La$_2$MgGeO$_6$ [R$\bar{3}$], holes by r²SCAN + spin-orbit coupling => thermopower at 900 K for a doping level of 1e+18 cm⁻³ 862 uV/K, thermopower at 900 K for a doping level of 1e+19 cm⁻³ 663 uV/K, thermopower at 900 K for a doping level of 1e+20 cm⁻³ 465 uV/K, thermopower at 900 K for a doping level of 1e+21 cm⁻³ 266 uV/K
Bi(HSeO$_3$)(SeO$_3$) [Cc], holes by HSE06 + spin-orbit coupling => thermopower at 900 K for a doping level of 1e+18 cm⁻³ 814 uV/K, thermopower at 900 K for a doping level of 1e+19 cm⁻³ 616 uV/K, thermopower at 900 K for a doping level of 1e+20 cm⁻³ 417 uV/K, thermopower at 900 K for a doping level of 1e+21 cm⁻³ 220 uV/K
Ti$_2$GeO$_6$ [Ibam], holes by HSE06 + spin-orbit coupling (remark: The holes are so heavy that they may hop rather than move in bands, which the calculation assumes) => thermopower at 900 K for a doping level of 1e+18 cm⁻³ 848 uV/K, thermopower at 900 K for a doping level of 1e+19 cm⁻³ 650 uV/K, thermopower at 900 K for a doping level of 1e+20 cm⁻³ 452 uV/K, thermopower at 900 K for a doping level of 1e+21 cm⁻³ 255 uV/K
PdSe2 [C2/c], holes by r²SCAN + spin-orbit coupling (remark: The undoped crystal's own electrons and holes change the coefficient by 10 μV/K or more up to 10¹⁹ per cm³ at 300 K, up to 10²⁰ at 600 K and up to 10²¹ at 900 K, and the second set's often at heavier doping and lower temperature too. Those values, of which some even have their sign reversed, hang on the gap, and on giving electrons and holes the same relaxation time. r2SCAN usually makes a gap too narrow. HSE06 gives these bands a gap of 0.71 eV) => thermopower at 900 K for a doping level of 1e+18 cm⁻³ -68 uV/K, thermopower at 900 K for a doping level of 1e+19 cm⁻³ -62 uV/K, thermopower at 900 K for a doping level of 1e+20 cm⁻³ 14 uV/K, thermopower at 900 K for a doping level of 1e+21 cm⁻³ 169 uV/K
cubic sodium tetraselenophosphate, electrons by HSE06 + spin-orbit coupling => thermopower at 900 K for a doping level of 1e+18 cm⁻³ -549 uV/K, thermopower at 900 K for a doping level of 1e+19 cm⁻³ -353 uV/K, thermopower at 900 K for a doping level of 1e+20 cm⁻³ -168 uV/K
ZnGaAlTeSe3 [P1], electrons by r²SCAN + spin-orbit coupling => thermopower at 900 K for a doping level of 1e+18 cm⁻³ -625 uV/K, thermopower at 900 K for a doping level of 1e+19 cm⁻³ -428 uV/K, thermopower at 900 K for a doping level of 1e+20 cm⁻³ -244 uV/K, thermopower at 900 K for a doping level of 1e+21 cm⁻³ -112 uV/K
ammonium dihydrogen phosphate (NH$_6$PO$_4$) [I$\bar{4}$2d], holes by r²SCAN + spin-orbit coupling (remark: The holes are so heavy that they may hop rather than move in bands, which the calculation assumes) => thermopower at 900 K for a doping level of 1e+18 cm⁻³ 888 uV/K, thermopower at 900 K for a doping level of 1e+19 cm⁻³ 690 uV/K, thermopower at 900 K for a doping level of 1e+20 cm⁻³ 492 uV/K, thermopower at 900 K for a doping level of 1e+21 cm⁻³ 292 uV/K
Rb2AgNbS4 [Fddd], holes by r²SCAN + spin-orbit coupling => thermopower at 900 K for a doping level of 1e+18 cm⁻³ 782 uV/K, thermopower at 900 K for a doping level of 1e+19 cm⁻³ 584 uV/K, thermopower at 900 K for a doping level of 1e+20 cm⁻³ 386 uV/K, thermopower at 900 K for a doping level of 1e+21 cm⁻³ 193 uV/K
YGaO$_3$ [C2/c], holes by HSE06 + spin-orbit coupling => thermopower at 900 K for a doping level of 1e+18 cm⁻³ 754 uV/K, thermopower at 900 K for a doping level of 1e+19 cm⁻³ 555 uV/K, thermopower at 900 K for a doping level of 1e+20 cm⁻³ 358 uV/K, thermopower at 900 K for a doping level of 1e+21 cm⁻³ 165 uV/K
C$_{16}$H$_{11}$Cl$_4$CsO$_6$ [P$\bar{1}$], electrons by HSE06 + spin-orbit coupling => thermopower at 900 K for a doping level of 1e+18 cm⁻³ -747 uV/K, thermopower at 900 K for a doping level of 1e+19 cm⁻³ -548 uV/K, thermopower at 900 K for a doping level of 1e+20 cm⁻³ -350 uV/K, thermopower at 900 K for a doping level of 1e+21 cm⁻³ -149 uV/K
GaNb3O9 [Pmc21], electrons by HSE06 + spin-orbit coupling => thermopower at 900 K for a doping level of 1e+18 cm⁻³ -746 uV/K, thermopower at 900 K for a doping level of 1e+19 cm⁻³ -547 uV/K, thermopower at 900 K for a doping level of 1e+20 cm⁻³ -350 uV/K, thermopower at 900 K for a doping level of 1e+21 cm⁻³ -157 uV/K
chalcopyrite cadmium tin phosphide [I$\bar{4}$2d], electrons by r²SCAN + spin-orbit coupling => thermopower at 900 K for a doping level of 1e+18 cm⁻³ -331 uV/K, thermopower at 900 K for a doping level of 1e+19 cm⁻³ -164 uV/K, thermopower at 900 K for a doping level of 1e+20 cm⁻³ -106 uV/K
Na$_2$Mg(SO$_3$)$_2$·2H$_2$O [P$\bar{1}$], electrons by HSE06 + spin-orbit coupling => thermopower at 900 K for a doping level of 1e+18 cm⁻³ -691 uV/K, thermopower at 900 K for a doping level of 1e+19 cm⁻³ -493 uV/K, thermopower at 900 K for a doping level of 1e+20 cm⁻³ -299 uV/K, thermopower at 900 K for a doping level of 1e+21 cm⁻³ -128 uV/K
ZnInGeAs$_3$ [Cm], holes by r²SCAN + spin-orbit coupling (remark: The undoped crystal's own electrons and holes change the coefficient by 10 μV/K or more up to 10¹⁹ per cm³ at 300 K, up to 10¹⁹ at 600 K and up to 10²⁰ at 900 K, and the second set's often at heavier doping and lower temperature too. Those values, of which some even have their sign reversed, hang on the gap, and on giving electrons and holes the same relaxation time. r2SCAN usually makes a gap too narrow. HSE06 gives these bands a gap of 0.25 eV) => thermopower at 900 K for a doping level of 1e+18 cm⁻³ -57 uV/K, thermopower at 900 K for a doping level of 1e+19 cm⁻³ -18 uV/K, thermopower at 900 K for a doping level of 1e+20 cm⁻³ 158 uV/K, thermopower at 900 K for a doping level of 1e+21 cm⁻³ 91 uV/K
Rh$_8$Zn$_5$B$_4$ [Cmmm], electrons by r²SCAN + spin-orbit coupling (remark: The undoped crystal's own electrons and holes change the coefficient by 10 μV/K or more up to 10²¹ per cm³ at 300 K, up to 10²¹ at 600 K and up to 10²¹ at 900 K, and the second set's often at heavier doping and lower temperature too. Those values, of which some even have their sign reversed, hang on the overlap, and on giving electrons and holes the same relaxation time. r2SCAN can close a real gap) => thermopower at 900 K for a doping level of 1e+18 cm⁻³ 9 uV/K, thermopower at 900 K for a doping level of 1e+19 cm⁻³ 9 uV/K, thermopower at 900 K for a doping level of 1e+20 cm⁻³ 9 uV/K, thermopower at 900 K for a doping level of 1e+21 cm⁻³ 10 uV/K
Pt$_5$InP [P4/mmm], electrons by HSE06 + spin-orbit coupling => thermopower at 900 K for a doping level of 1e+18 cm⁻³ -3 uV/K, thermopower at 900 K for a doping level of 1e+19 cm⁻³ -3 uV/K, thermopower at 900 K for a doping level of 1e+20 cm⁻³ -4 uV/K, thermopower at 900 K for a doping level of 1e+21 cm⁻³ -13 uV/K